Ta45Si30C25 (amorphous) (melt-quench model) was studied in DFT-PBEsol (remark: some light atoms bonded to each other; a learned potential made the glass), where its C-to-closest-C separation (typ.) equals 2.80 Å, its representative nearest-Si distance for C atoms equals 2.47 Å, its representative nearest-Ta distance for C atoms equals 2.12 Å, its Si-to-closest-Si separation (typ.) equals 2.49 Å, its representative nearest-Ta distance for Si atoms equals 2.58 Å and its Ta-to-closest-Ta separation (typ.) equals 2.90 Å.
amorphous Ta36Al54C10 (melt-quenched) was studied in DFT-PBEsol (remark: a learned potential made the glass), where its C-to-closest-C separation (typ.) equals 3.14 Å, its representative nearest-Ta distance for C atoms equals 2.11 Å, its representative nearest-Al distance for C atoms equals 2.12 Å, its Ta-to-closest-Ta separation (typ.) equals 2.86 Å, its representative nearest-Al distance for Ta atoms equals 2.70 Å and its Al-to-closest-Al separation (typ.) equals 2.61 Å.